Simulation summary

At the TASK on r2SCAN geometries level, rhombohedral InGaZnO4 (R3m) with La substituting for 11.1% of the Zn (1.4×10²¹ dopants per cm³) (crystal with Ga and Zn in separate layers, periodic array of neutral dopants, at the undoped r2SCAN lattice, no spin-orbit coupling) (remark: not checked against measurements) shows an electron Fermi energy referenced to the conduction band edge of 1.223 eV.

According to PBEsol ΔSCF on r2SCAN+rVV10 geometries, a Ga atom (in Cl3Ga; bonded to 3 Cl, and to O of the surface; one of 2 alike) of reacted Ga2Cl6 (split into 2 × Cl3Ga (on O)) on hydroxylated alpha-phase Al2O3 (0001) with 15.3 × 10¹⁴ bridging OH groups per cm² (coverage 0.73 per nm²) (remark: its lab check passed, but had no case like this; its calibration, in a metal, may not carry over; other products may be lower) has an E_B(Ga 2p3/2) (adsorbate-free surface E_vac = 0, calibrated to one experimental line) of 1122.60 eV.

At the B3LYP-D4/C-PCM level, the aqueous TS2 of Si-O bond dissociation in Si(CH3)F2-OSiH3 (low-k organosilicate cluster) by HF (3 further explicit waters, etchant at 1 mol/L, associative path; at this point: H transfer) shows a Si–O distance to the leaving group of 1.865 Å and a modulus of the imaginary frequency ω_i of 530 cm-1.

According to r2SCAN meta-GGA, interstitial H in a-InGaZnO4 cooled at a rate of 3 K ps⁻¹ (168-atom sample no. 6, Fermi level at the conduction band minimum, against ½H2) (remark: a learned potential made the glass; the activation energy is too high, to judge by measurements) has a sum of the lowest formation energy and the long-range migration barrier, charge +1 of -0.06 eV.

At the transition-state theory on HSE06-D3(BJ)//r2SCAN+rVV10 level, the reaction OH* + tBuOH → OtBu* + H2O (surface group's replacement) on α-cristobalite SiO2(101) with 4.9 single silanols per nm² (1.63 nm² cell) (remark: not checked against measurements) shows a log_10 k(100 °C) for barrier crossing by the adsorbed reactant (k in s⁻¹) of -7.5, a log_10 k(200 °C) for barrier crossing by the adsorbed reactant (k in s⁻¹) of -3.2, a log_10 k(300 °C) for barrier crossing by the adsorbed reactant (k in s⁻¹) of -0.5 and a log_10 k(400 °C) for barrier crossing by the adsorbed reactant (k in s⁻¹) of 1.5.

According to r2SCAN on r2SCAN+rVV10 geometries, a surface Al atom (bonded to 6 Ni and 2 Al, and to Cl of the adsorbate; 0.1 Å above the adsorbate-free surface's top heavy atom) beside intact adsorbed WOCl4 on bare (110) face of NiAl (coverage 1.08 per nm²) (remark: partly dissociated, with a bond stretched by over 18%) has a Bader effective charge of aluminum in the ground state of 1.80 e and a Bader charge on Al in the core-hole state, including the charge of the hole of 0.41 e.

According to B3LYP-D4/C-PCM, the first intermediate in the aqueous cleavage of the Si-C bond of SiF3-CH3 (a cluster model of a low-k organosilicate) by F⁻ (6 further explicit waters, etchant at 1 mol/L, associative path; at this point: adduct) has a Si–C distance to the leaving group of 1.856 Å.

According to r2SCAN on r2SCAN+rVV10 geometries, an O atom (in HOZn; bonded to H and Zn; accepting an H bond from O) of the adsorbed product of the step O-ZnEt* + H2O → O-Zn(OH)* + C2H6 (earlier: ZnEt2 binds at O-H and loses Et as C2H6) on hydroxylated rutile SnO2(110), with 4.7 terminal OH and 4.7 bridging OH per nm² (coverage 0.78 per nm²) (remark: the product may have lower forms) has a Bader effective charge of oxygen in the ground state of -1.23 e, a Bader charge on O in the core-hole state, including the charge of the hole of -0.76 e and a ΔN_Bader of the adsorbate (core-hole state minus ground state, overestimates charge transfer) of 0.21.

At the r2SCAN+rVV10 level, NH2 on unpassivated amorphous HfO2 (coverage 0.84 per nm², intact) (remark: one small patch, and a learned potential made the glass) shows a distortion energy of the surface on adsorption of 0.28 eV, an adsorbate distortion energy of 0.04 eV, an interaction energy of the deformed adsorbate and surface of -2.12 eV, a dispersion component of the adsorption energy from the nonlocal correlation functional of -0.15 eV, an adsorption-induced change in zero-point energy of 0.16 eV and a highest harmonic vibrational frequency of the adsorbate of 3572 cm-1.

According to LAK with a full core hole on r2SCAN geometries, an O atom (neighbours Zn at 1.95 Å (which has 4 O), Ga at 2.02 Å (4 O), Zn at 2.05 Å (4 O), Zn at 2.12 Å (4 O); 3.97 Å from the defect) at an O vacancy (charge +2; the missing O was bonded to 3 Ga; nearest metals Ga at 2.5 Å, Ga at 3.3 Å, Zn at 3.3 Å, Zn at 3.4 Å and Ga at 3.5 Å) in a-GaZnO (Ga:Zn = 2:1) (1 eV broadening, energy scale calibrated to ZnO's measured peak) (remark: such values missed their lab check; a learned potential made the glass; includes a lasting rearrangement of the glass) has an oxygen K-edge XAS onset (0.25 Mb cross-section threshold) of 532.20 eV, a centroid energy of the O K-edge absorption spectrum between 528 and 548 eV of 538.38 eV, a 1st peak energy in O K-XANES (of 3 peaks) of 533.8 eV, an O K-edge absorption peak energy (2nd of 3 peaks) of 539.8 eV and an E_peak (O K-edge absorption, peak 3 of 3) of 544.5 eV.

At the HSE06 hybrid DFT level, tetragonal P42/nmc Hf0.5Zr0.5O2 with K substituting 6.25% of the cation sites and charge-compensating vacancies on 4.69% of the O sites (stress-free, one quasi-random Hf15Zr15K2O61 cell) (remark: not checked against measurements; the tetragonal cell is distorted, and is tetragonal only on average) shows a calculated energy gap (counting any defect levels) of 5.72 eV.

According to r2SCAN with semicore states, an O atom (bonded to 1 In and 2 Ga at 1.82 to 2.22 Å) in amorphous indium gallium zinc oxide with an atomic ratio of In:Ga:Zn = 2:3:1 (defect-free, quenched sample 8) (remark: such values missed their lab check; a learned potential made the glass) has a C_Q (e²qQ/h) of ¹⁷O of 6.18 MHz.

At the HSE06 ΔSCF level, a Zn atom (bonded to 3 O at 1.84 to 2.02 Å; 3.5 Å from the defect's centre; 0.3 Å into the amorphous In3GaZn2O8 from the interface) at an In vacancy with added 2 H (charge -1; 2.0 Å into the amorphous In3GaZn2O8 from the interface) in a stack of amorphous Al2O3 on amorphous In3GaZn2O8 (remark: atoms' shifts narrowly missed their lab check; one small model of the interface) shows a Zn 2p XPS peak shift toward higher binding energy from the average position inside the amorphous In3GaZn2O8 before the defect is introduced of 0.11 eV.

At the CCSD(T)//ωB97X-D3(BJ) level, neutral loss of CO on electron ionization of gaseous TiCl4(CO) (products: TiCl4⁺ + CO + 2 e⁻) (remark: not checked against measurements; some of this molecule's thresholds have a large triples correction) shows a reaction threshold energy from thermochemistry at 0 K of 11.37 eV.

At the r2SCAN meta-GGA level, the substitutional-interstitial Ti-N pair (Ti on the Al site) in RuAl [Pm-3m] (CsCl type structure, 108-site supercell, 3.41 Å apart, sharing 2 host neighbours, N beside 2 Al and 4 Ru) shows a d_min(N-Al) of 1.82 Å.

At the transition-state theory on ωB97M-V//r2SCAN+rVV10 level, the reaction O-H* + AlMe3 → O-AlMe2* + CH4 (first ligand exchange) on hydroxylated bixbyite Y2O3(111), with 3.1 bridging OH per nm² (1.94 nm² cell) (remark: r2SCAN+rVV10 missed its lab check on barriers; a lower path may exist) shows a base-10 logarithm of the rate constant (s⁻¹) at 100 °C, with the adsorbed state as the initial state of -7.6, a base-10 logarithm of the rate constant (s⁻¹) at 200 °C, with the adsorbed state as the initial state of -3.3, a base-10 logarithm of the rate constant (s⁻¹) at 300 °C, with the adsorbed state as the initial state of -0.5 and a base-10 logarithm of the rate constant (s⁻¹) at 400 °C, with the adsorbed state as the initial state of 1.5.

According to HSE06 on r2SCAN geometries, a Zn atom (bonded to 4 O; 3.01 Å from the defect) at interstitial H (charge +1; as a hydroxyl; nearest metals Ga at 2.4 Å, Zn at 2.6 Å, Ga at 2.7 Å, Ga at 2.9 Å and Zn at 3.0 Å) in amorphous indium gallium zinc oxide with an atomic ratio of In:Ga:Zn = 1:3:2 (remark: such values missed their lab check; a learned potential made the glass) has a C_Q (e²qQ/h) of ⁶⁷Zn of 17.1 MHz.

At the HSE06 on r2SCAN+rVV10 geometries level, lithium and hafnium co-doped GaN, hexagonal BN-like polymorph with planarity enforced, 4.17% and 8.33% of cation sites respectively (stress-free, one quasi-random Ga42Hf4Li2N48 cell) (remark: this method missed its lab check) shows a calculated energy gap (counting any defect levels) of 2.46 eV.

At the PBEsol on r2SCAN geometries level, gallium diffusing by the vacancy mechanism in MoP [P-6m2] (on Mo's site, paired with a vacancy of Mo, rich limits set by the pure elements or spontaneous vacancies, ignoring other compounds) (remark: the same calculation in r2SCAN missed its lab check; a structure wasn't relaxed in its final electronic state; diffusion in real samples may be far faster) shows an activation energy for diffusion including vacancy formation in the molybdenum-rich limit of 5.80 eV and an activation energy for diffusion including vacancy formation in the phosphorus-rich limit of 4.27 eV.

According to ωB97X-D3(BJ), the transition state for conversion of GeCl(OCH3)3 and CH3OH into Ge(OCH3)4 and HCl by homogeneous vapor-phase protonolysis (singlet path) has a breaking germanium–chlorine bond distance of 2.88 Å, a breaking-bond Ge-Cl MBO of 0.34, a breaking hydrogen–oxygen bond distance of 1.07 Å, a breaking-bond H-O MBO of 0.65, a bond-forming Ge···O distance of 1.88 Å and a Mayer bond order of the forming Ge-O bond of 0.70.

At the PBE0-D3(BJ)/SMD//B3LYP-D4 with no outer waters level, the addition of H3PO4 to [Hf(HPO4)(H2O)6]²⁺ to form [Hf(H2PO4)2(H2O)6]²⁺ in aqueous solution (ligand, in any protonation state: phosphate) (remark: not checked against measurements, and ωB97M-V/SMD's mean absolute error on binding constants is 9.3 log units) shows a decadic logarithm of K_eq at 25 °C of 7.5.

At the TASK level, Al2SiO5/GaN(0001) interface with a nearby oxygen vacancy (5.0 Å into the amorphous Al2SiO5 from interface 1, the Ga face, (0001), of GaN against Al2SiO5, at a site bonded to 2 Al + 1 Si) (remark: one site in one model; a metastable level in HSE06; the same calculation in HSE06 missed its lab check) shows a thermodynamic charge transition level ε(+1/0) referenced to the GaN valence band maximum of 1.63 eV.

According to LAK on r2SCAN geometries, an O atom (bonded to 1 In and 2 Zn; 3.56 Å from the defect) at an O vacancy holding one H (charge +1; as H on metal; the missing O was bonded to 1 In and 3 Zn; nearest metals Zn at 1.7 Å, Zn at 2.0 Å, Zn at 2.3 Å, In at 2.8 Å and In at 3.1 Å) in a-InZnO (In:Zn = 1:2) (remark: such values missed their lab check; a learned potential made the glass; includes a lasting rearrangement of the glass) has a C_Q (e²qQ/h) of ¹⁷O of 2.58 MHz.

According to r2SCAN on HSE06 geometries, a defect pair of fluorine incorporated on the oxygen sublattice and chlorine incorporated on the oxygen sublattice in m-ZrO2 (charge +1, spin 1/2, on the O site with 3 Zr at a mean 2.09 Å and the O site with 3 Zr at a mean 2.09 Å, about C1 symmetry, nucleus: Zr with 7 O at 2.05 to 2.28 Å, 3.18 Å from the atom with the most spin) (remark: not checked against measurements) has an e²qQ/h (⁹¹Zr) of -10.1 MHz.

According to r2SCAN on r2SCAN+rVV10 geometries, a C atom (bonded to 3 H and Al; one of 3 alike) of intact adsorbed AlMe3 on amorphous Si3N4 with 4.3 F and 4.3 NH per nm² (coverage 0.86 per nm²) (remark: one small patch, and a learned potential made the glass; the surface is metastable, as it has a lower form) has a Bader effective charge of carbon in the ground state of -0.59 e, a Bader charge on C in the core-hole state, including the charge of the hole of -1.32 e, a ΔN_Bader of the adsorbate (core-hole state minus ground state, overestimates charge transfer) of 0.07 and an initial-state ΔBE(C 1s) range across like atoms (max − min) of 0.41 eV.

According to r2SCAN with semicore states, an O atom (bonded to 2 Ga and 1 Zn at 1.82 to 1.97 Å) in amorphous In-Ga-Zn oxide (In:Ga:Zn = 1:2:1) (defect-free, quenched sample 5) (remark: such values missed their lab check; a learned potential made the glass; the sign means little, as η is near 1) has a C_Q (e²qQ/h) of ¹⁷O of -5.39 MHz.

At the r2SCAN+rVV10//rev-vdW-DF2 level, SiH3Cl adsorbed at 1.8 C6H6 nm⁻² precoverage on the Si-terminated tetragonal MoSi2(112) surface (1.65 nm² cell) (remark: the same calculation in rev-vdW-DF2 missed its lab check on clean surfaces; the clean surface's cell may differ in width) shows a shift in adsorption energy vs. the clean surface (positive if weaker) of -0.07 eV.

According to HSE06-D3(BJ)//r2SCAN+rVV10, the etch step SOCl2(g) → Cl (on 1 Cu) + SOCl (on 3 Cu), with the surface's Cu-Cu and Cu-Cu formed, and Cu-Cu, Cu-Cu, Cu-Cu and Cu-Cu parted (SOCl2 breaking its S-Cl bond) on bare (111)-oriented Cu2O substrate (1.24 nm² cell) (remark: the surface is metastable, as it has a lower form) has a calculated HOMO–LUMO gap of the thin slab before the step, including surface states of 2.05 eV, a slab valence band maximum (VBM) including surface states, relative to vacuum, before reaction of -5.85 eV and a slab conduction band minimum (CBM) including surface states, relative to vacuum, before reaction of -3.80 eV.

According to r2SCAN meta-GGA, H at the Ir(111)/TaN(0001) coincidence interface with N-terminated WC-type TaN (one solute atom per 1.02 nm², matched at 16:13 surface cells, rotated by 13.9°, TaN strained by 2.7% and 2.7%) (remark: not checked against measurements; an idealized interface, with no sites tried inside the TaN; the fracture surfaces are metastable) has an E_seg^FS, interstitial solute from bulk Ir to the Ir fracture surface (negative = bound) of -1.60 eV.

According to DD-RSH-CAM, interstitial B in luzonite Ga3AlAs4 [P-43m] (an ordered alloy) (remark: a lower state may be missing; a charge may not be stable; the guest may have taken a host atom's site; a further charge may be stable; this method missed its lab check) has a highest stable charge state of 3 e.

At the ωB97M-V//ωB97X-D3(BJ) level, gaseous Ni(CH3S)Cp shows a multiplicity of the electronic ground state of 3.

According to r2SCAN ΔSCF on r2SCAN+rVV10 geometries, an F atom (in F5W; bonded to W, and to In of the surface; one of 2 alike) of the adsorbed product of the step O-H* + WF6 → O-WF5* + HF on OH-terminated bixbyite In2O3(111) with a bridging OH density of 3.4 nm⁻² (coverage 0.56 per nm²) (remark: not checked against measurements; the product may have lower forms) has a F 1s XPS chemical shift referenced to the F atom bonded to W in the free WF6 molecule of -2.98 eV, a ΔBE_initial(F 1s) vs. F bonded to W in WF6(g) of -1.70 eV and a core-hole screening part of the F 1s CLS relative to F bonded to W in an isolated WF6 molecule of -1.28 eV.